r²SCAN+rVV10 predicts that C$_{2}$H$_{8}$N$_{4}$O$_{4}$S$_{2}$ (P$\bar{1}$, #2) has a mean electron mass of 1.90 m_e. r²SCAN+rVV10 predicts that C$_{9}$H$_{8}$O (P2$_{1}$/c, #14) has a mean electron mass of 6.70 m_e. DFT (r2SCAN) gives tetragonal HfF$_{4}$ a mean electron mass of 2.70 m_e. DFT (r2SCAN) gives RuPu$_{3}$Cs$_{2}$O$_{12}$ (C2/m, #12) a mean electron mass of 2.00 m_e.